Calculated properties

* NaBa2O6At [Fm-3m, no. 225]: DFT (PBEsol) bulk modulus 80 GPa